{"formula": "Fe3O2Br5", "sg": "Imm2, No. 44", "xc": "PBE+U", "heat of formation [eV per atom]": -0.86}
{"formula": "CsCl-type LuRh", "xc": "r2SCAN", "heat of formation [eV per atom]": -1.02}
{"formula": "LiSr2AlO4", "sg": "Cmc21, No. 36", "xc": "r2SCAN", "heat of formation [eV per atom]": -2.91}
{"formula": "Cs3NiO3", "sg": "P21/m", "xc": "r2SCAN", "heat of formation [eV per atom]": -1.28}
{"formula": "Mg6PtO8", "sg": "Pmmm", "xc": "r2SCAN", "heat of formation [eV per atom]": -2.48}
{"formula": "Ba3FeTe2I4", "sg": "P42/m, No. 84", "xc": "r2SCAN+rVV10", "heat of formation [eV per atom]": -1.61}
{"formula": "SrMnSb2", "sg": "Pnma, No. 62", "xc": "PBE", "heat of formation [eV per atom]": -0.50}
{"formula": "AgMnSbO6", "sg": "P312", "xc": "PBE", "heat of formation [eV per atom]": -0.99}
{"formula": "Zr2Ir2Si", "sg": "C2/c, No. 15", "xc": "PBE", "heat of formation [eV per atom]": -0.92}
{"formula": "NaGeP", "sg": "P63mc, No. 186", "xc": "r2SCAN", "heat of formation [eV per atom]": -0.36}
{"formula": "Ba2Pt", "sg": "P-3m1, No. 164", "xc": "r2SCAN+rVV10", "heat of formation [eV per atom]": -0.67}
{"formula": "Li3Ca3AsP2", "sg": "P-62m, No. 189", "xc": "r2SCAN", "heat of formation [eV per atom]": -1.21}
{"formula": "NiFeS", "sg": "Cmcm, No. 63", "xc": "r2SCAN+rVV10", "heat of formation [eV per atom]": -0.27}
{"formula": "Mn2AlReO6", "sg": "P21/c, No. 14", "xc": "r2SCAN", "heat of formation [eV per atom]": -2.13}
{"formula": "V2B", "sg": "I4/m, No. 87", "case": "no spin", "xc": "PBE", "heat of formation [eV per atom]": -0.57}
{"formula": "RbPt4P", "sg": "P-1", "xc": "r2SCAN", "heat of formation [eV per atom]": -0.31}
{"formula": "Cu2TiGa", "sg": "Fm-3m, No. 225", "xc": "r2SCAN", "heat of formation [eV per atom]": -0.27}
{"formula": "AgVCl3", "sg": "R-3", "xc": "r2SCAN+U", "heat of formation [eV per atom]": -1.20}
{"formula": "EuBeSiO4", "sg": "I-4", "xc": "r2SCAN+rVV10", "heat of formation [eV per atom]": -3.18}
{"formula": "KPrS2", "sg": "R-3m, No. 166", "xc": "r2SCAN", "heat of formation [eV per atom]": -2.14}
{"formula": "Cs2NaTlF6", "sg": "Fm-3m", "xc": "HSEsol", "heat of formation [eV per atom]": -2.56}
{"formula": "WRe2Ni2Os", "sg": "P21/m, No. 11", "xc": "r2SCAN", "heat of formation [eV per atom]": 0.04}
{"formula": "V5F12", "sg": "C2, No. 5", "xc": "r2SCAN+U", "heat of formation [eV per atom]": -3.06}
{"formula": "Mn2FeRuGe2", "sg": "P-4m2, No. 115", "xc": "r2SCAN", "heat of formation [eV per atom]": -0.18}